Calculated properties

formula  space group  method  cell volume per atom [Å3/atom]
ZrNb2Si6  C222  PBEsol  14.9
CdCu2SiSeTe3  Cm  r2SCAN  26.5
NaAlSnTeSe3  P1  PET-OMat-S (machine-learned potential)  32.9
GaAlZn2Ag2Se6  P1  PBEsol  23.6